Simulation summary

## chd ligand loss on Ru(101̄5) (Ru(C₆H₆)(chd)* → Ru(C₆H₆)* + chd*), chd: 1,3-cyclohexadiene
RPBE//rev-vdW-DF2 results
remark: the barrier may be too low, as DFT didn't follow the whole path; DFT didn't follow the whole path
activation barrier from the adsorbed reactant: 0.39 eV
energy of the transition state relative to the gas-phase reactant: -0.64 eV

## amorphous In-Ga-Zn oxide (In:Ga:Zn = 2:1:1), O atom (bonded to 2 In, 1 Ga and 1 Zn at 1.93 to 2.16 Å), defect-free, quenched sample 5
r2SCAN with semicore states results
remark: such values missed their lab check; a learned potential made the glass
quadrupole coupling C_Q of ¹⁷O: 1.62 MHz

## nickel monosilicide (space group Pnma, no. 62), N interstitial (Nᵢ), NH₃/H₂ atmosphere at 1 bar per gas, in the absence of compound formation
r²SCAN results
remark: not checked against measurements
log10 of the solubility in N atoms per host atom (100 °C): -33.4
log10 of the solubility in N atoms per host atom (400 °C): -18.1
log10 of the solubility in N atoms per host atom (800 °C): -10.9

## Pb-doped polar orthorhombic HfO₂ (Pca2₁) with Pb on 3.12% of cation sites and charge-compensating vacancies on 1.56% of O sites, 0 GPa, one Hf₃₁PbO₆₃ quasirandom supercell, lowest of the unconstrained ferroelectric switching paths found, 32 formula units
DFT-LDA results
remark: not checked against measurements
switching barrier: 55.4 meV per formula unit